Computed values

compound & system & functional & remark & desorption energy of the gaseous product [eV] \\
\hline
Ge(100)(2×1) with two H atoms per dimer (one on each Ge) & etch step (*Ge)2(*GeH)Ge• + Br2(g) → (*Ge)2(*GeH)GeBr + Br(g) (the dangling bond taking Br from Br2), cell area 1.28 nm² & r²SCAN+rVV10 & not checked against measurements; other bonds change too & 1.22 \\